DFT results

α-Cr(311) surface (d_slab = 3.8 Å) was studied in PBEsol (remark: doubtful), where its mean distance to the nearest neighbour equals 2.067 Å, its distance between the film's outermost nuclei equals 2.810 Å and its shortest distance between two atoms equals 2.015 Å.

Within r2SCAN, Ti3Fe2Al(101) surface in P4/mmm, no. 123 (d_slab = 5.6 Å) is found to have a mean distance to the nearest neighbour of 2.429 Å, a distance between the film's outermost nuclei of 4.275 Å and a shortest distance between two atoms of 2.303 Å.

Within r2SCAN, the (010) surface of InGa3AsSb3 in Cm (11.0 Å film) is found to have a mean distance to the nearest neighbour of 2.746 Å, a distance between the film's outermost nuclei of 9.376 Å and a shortest distance between two atoms of 2.536 Å.

Within PBEsol, ScFeIrRh(110) surface in F-43m, no. 216 (d_slab = 6.5 Å) is found to have a mean distance to the nearest neighbour of 2.580 Å, a distance between the film's outermost nuclei of 4.820 Å and a shortest distance between two atoms of 2.503 Å.

Within r2SCAN, the (110) surface of Ca5PdAg4 in P4/mmm (10.2 Å film) is found to have a mean distance to the nearest neighbour of 2.998 Å, a distance between the film's outermost nuclei of 8.169 Å and a shortest distance between two atoms of 2.861 Å.

The (110) surface of Sc3ZnAl2 in P4/mmm (9.3 Å film) was studied in r2SCAN, where its mean distance to the nearest neighbour equals 2.874 Å, its distance between the film's outermost nuclei equals 7.449 Å and its shortest distance between two atoms equals 2.823 Å.

Ta5Mo4Ni(110) surface in P4/mmm, no. 123 (d_slab = 6.8 Å) was studied in r2SCAN, where its mean distance to the nearest neighbour equals 2.680 Å, its distance between the film's outermost nuclei equals 4.551 Å and its shortest distance between two atoms equals 2.529 Å.

Within HSE06+D3, a sheet of TiSn3S3Se5 in Pm, no. 6 (thickness 1 layer) is found to have a mean distance to the nearest neighbour of 2.554 Å, a height between the outermost atoms of 3.162 Å, a lattice constant a of 6.425 Å and a lattice constant b of 7.424 Å.

Within r2SCAN, CuPSe(001) surface in Pnma, no. 62 (d_slab = 8.0 Å) is found to have a mean distance to the nearest neighbour of 2.204 Å, a distance between the film's outermost nuclei of 7.075 Å and a shortest distance between two atoms of 2.155 Å.

rock-salt YSe(001) surface in Fm-3m, no. 225 (d_slab = 14.2 Å) was studied in r2SCAN, where its mean distance to the nearest neighbour equals 2.843 Å, its distance between the film's outermost nuclei equals 12.22 Å and its shortest distance between two atoms equals 2.773 Å.

Sn2SbSe4(100) surface in Fdd2, no. 43 (d_slab = 10.4 Å) was studied in r2SCAN, where its mean distance to the nearest neighbour equals 2.669 Å, its distance between the film's outermost nuclei equals 9.501 Å and its shortest distance between two atoms equals 2.592 Å.

Within r2SCAN, La3ZnN(11-20) surface in R-3c, no. 167 (d_slab = 10.6 Å) is found to have a mean distance to the nearest neighbour of 2.599 Å, a distance between the film's outermost nuclei of 9.548 Å and a shortest distance between two atoms of 2.293 Å.

Within PBEsol, Co3Ge2(10-11) surface in R-3m, no. 166 (d_slab = 4.2 Å) is found to have a mean distance to the nearest neighbour of 2.366 Å, a distance between the film's outermost nuclei of 3.333 Å and a shortest distance between two atoms of 2.346 Å.

A sheet of Al2Se3 in P3m1, no. 156 (2-layer) was studied in r2SCAN+D3(BJ), where its mean distance to the nearest neighbour equals 2.396 Å, its height between the outermost atoms equals 15.74 Å and its mean spacing of the layers equals 9.544 Å.

Within HSE06, Cs3Ag2Cl3Br2(100) surface in I4/mmm, no. 139 (d_slab = 5.1 Å) is found to have a mean distance to the nearest neighbour of 2.903 Å, a distance between the film's outermost nuclei of 3.368 Å and a shortest distance between two atoms of 2.552 Å.

Within PBEsol, CaLaO4(010) surface in Cm, no. 8 (d_slab = 8.0 Å) is found to have a mean distance to the nearest neighbour of 1.943 Å, a distance between the film's outermost nuclei of 6.044 Å and a shortest distance between two atoms of 1.350 Å.

MgZr3Pt2PdAl2(110) surface in Amm2, no. 38 (d_slab = 5.2 Å) was studied in r2SCAN, where its mean distance to the nearest neighbour equals 2.607 Å, its distance between the film's outermost nuclei equals 4.274 Å and its shortest distance between two atoms equals 2.517 Å.

Within r2SCAN, full-Heusler ScPd2Pb(110) surface (d_slab = 7.0 Å) is found to have a mean distance to the nearest neighbour of 2.811 Å, a distance between the film's outermost nuclei of 5.172 Å and a shortest distance between two atoms of 2.764 Å.

Co2Pd6Ni(001) surface in Fmmm, no. 69 (d_slab = 11.4 Å) was studied in PBEsol, where its mean distance to the nearest neighbour equals 2.523 Å, its distance between the film's outermost nuclei equals 9.580 Å and its shortest distance between two atoms equals 2.464 Å.

The (100) surface of Zr2AlSi2 in Immm (7.7 Å film) was studied in r2SCAN, where its mean distance to the nearest neighbour equals 2.591 Å, its distance between the film's outermost nuclei equals 6.201 Å and its shortest distance between two atoms equals 2.394 Å.

Within r2SCAN, SrCa2Au3(110) surface in P4/mmm, no. 123 (d_slab = 10.3 Å) is found to have a mean distance to the nearest neighbour of 3.019 Å, a distance between the film's outermost nuclei of 8.247 Å and a shortest distance between two atoms of 2.961 Å.

Sr4Mg5La(110) surface in P4/mmm, no. 123 (d_slab = 11.5 Å) was studied in r2SCAN, where its mean distance to the nearest neighbour equals 3.438 Å, its distance between the film's outermost nuclei equals 9.223 Å and its shortest distance between two atoms equals 3.278 Å.

Sr8N4O(001) surface in F-43m, no. 216 (d_slab = 5.4 Å) was studied in r2SCAN, where its mean distance to the nearest neighbour equals 2.475 Å, its distance between the film's outermost nuclei equals 2.705 Å and its shortest distance between two atoms equals 2.443 Å.

Within r2SCAN, ZrTiNbN3(010) surface in C2/c, no. 15 (d_slab = 14.0 Å) is found to have a mean distance to the nearest neighbour of 2.129 Å, a distance between the film's outermost nuclei of 12.47 Å and a shortest distance between two atoms of 2.020 Å.

HfIr5Al4(110) surface in P4/mmm, no. 123 (d_slab = 8.4 Å) was studied in r2SCAN, where its mean distance to the nearest neighbour equals 2.582 Å, its distance between the film's outermost nuclei equals 6.796 Å and its shortest distance between two atoms equals 2.511 Å.

Within PBEsol, inverse Heusler Fe2CoAl(110) surface (d_slab = 9.9 Å) is found to have a mean distance to the nearest neighbour of 2.396 Å, a distance between the film's outermost nuclei of 8.222 Å and a shortest distance between two atoms of 2.368 Å.

ScTiIr(10-10) surface in P-62m, no. 189 (d_slab = 9.4 Å) was studied in r2SCAN, where its mean distance to the nearest neighbour equals 2.545 Å, its distance between the film's outermost nuclei equals 8.393 Å and its shortest distance between two atoms equals 2.314 Å.

Within HSE06, the (001) surface of CuCo2As2O8 in P-1 (12.4 Å film) is found to have a mean distance to the nearest neighbour of 1.744 Å, a distance between the film's outermost nuclei of 11.06 Å and a shortest distance between two atoms of 1.659 Å.

CsBr3(11-20) surface in R-3m, no. 166 (d_slab = 12.8 Å) was studied in HSE06, where its mean distance to the nearest neighbour equals 2.838 Å, its distance between the film's outermost nuclei equals 10.29 Å and its shortest distance between two atoms equals 2.541 Å.

AgInTe2(010) surface in Pna21, no. 33 (d_slab = 4.5 Å) was studied in HSE06, where its mean distance to the nearest neighbour equals 2.705 Å, its distance between the film's outermost nuclei equals 3.249 Å and its shortest distance between two atoms equals 2.679 Å.

Al2C(11-20) surface in P63/mmc, no. 194 (d_slab = 9.3 Å) was studied in r2SCAN, where its mean distance to the nearest neighbour equals 1.993 Å, its distance between the film's outermost nuclei equals 7.611 Å and its shortest distance between two atoms equals 1.897 Å.

Sr2Ca2SbBiO(100) surface in I4mm, no. 107 (d_slab = 11.9 Å) was studied in r2SCAN, where its mean distance to the nearest neighbour equals 2.744 Å, its distance between the film's outermost nuclei equals 9.916 Å and its shortest distance between two atoms equals 2.317 Å.